First-principles data

Crystal & Space group & Case & Theory & Substitution energy [eV] \\
\hline
BeO & P42/mnm & Se substituting for Be, 1 in 16 & PBEsol & 9.70 \\